## elemental silicon-I, Ni–Bi complex (Ni_i–Bi_Si), net spin 0 μB at charge +1 and 1 μB at charge 0
DFT-r2SCAN results
remark: the pair isn't bound at some charges; depends on the cell's size; such values missed their lab check
E_rel (q = +1, from the q = 0 geometry): 0.02 eV
Huang–Rhys S of the final charge state +1 after a vertical transition at the geometry of charge state 0: 0.75
effective phonon energy ħΩ in charge state +1, along the +1/0 configuration coordinate: 25 meV
E_rel (q = 0, from the q = +1 geometry): 0.02 eV
Huang–Rhys S of the final charge state 0 after a vertical transition at the geometry of charge state +1: 0.71
effective phonon energy ħΩ in charge state 0, along the +1/0 configuration coordinate: 23 meV

## cubic yttrium(III) oxide (Ia-3, #206), substitutional Bi on the Y site (BiY), on the Y site with 6 O neighbours at a mean 2.28 Å, net spin 1 μB at charge -1 and 0 μB at charge -2, in a metastable form at charge -1
DD-r2SCAN results
remark: one charge is never the lowest (negative U); such values missed their lab check
E_rel (q = -1, from the q = -2 geometry): 1.14 eV
Huang–Rhys S of the final charge state -1 after a vertical transition at the geometry of charge state -2: 44
effective phonon energy ħΩ in charge state -1, along the -1/-2 configuration coordinate: 21 meV
E_rel (q = -2, from the q = -1 geometry): 1.24 eV
Huang–Rhys S of the final charge state -2 after a vertical transition at the geometry of charge state -1: 47
effective phonon energy ħΩ in charge state -2, along the -1/-2 configuration coordinate: 22 meV